One impact of a neutral 25 eV Ar atom on reconstructed, unterminated β-Si3N4(0001) slab (incident along the normal, aimed at a point 0.1 Å from the highest Si atom, on a line that passes 0.10 Å from Si 0.6 Å below the top and 1.66 Å from N at the top, slab at 0 K, depths below the host's highest atom, negative above it) was studied in r2SCAN molecular dynamics (remark: one trajectory, not a mean), where its slab kinetic energy at 1.2 fs equals 0.00 eV, its slab kinetic energy at 7.1 fs equals 0.00 eV, its slab kinetic energy at 13 fs equals 0.01 eV, its slab kinetic energy at 19.2 fs equals 0.22 eV, its slab kinetic energy at 25.2 fs equals 4.22 eV and its slab kinetic energy at 31.8 fs equals 12.33 eV.

One impact of a neutral 25 eV Ar atom on H/Si(111) at 1 ML on top Si sites with 7.8 H atoms per nm² swapped for F (incident along the normal, on a line that passes 1.72 Å from F 1.6 Å above the top and 1.72 Å from Si at the top, slab at 0 K, depths below the host's highest atom, negative above it) was studied in r2SCAN molecular dynamics (remark: one trajectory, not a mean), where its slab kinetic energy at 1.2 fs equals 0.00 eV, its slab kinetic energy at 7.1 fs equals 0.00 eV, its slab kinetic energy at 13 fs equals 0.02 eV, its slab kinetic energy at 19.1 fs equals 0.34 eV, its slab kinetic energy at 25.5 fs equals 1.62 eV and its slab kinetic energy at 32.4 fs equals 2.73 eV.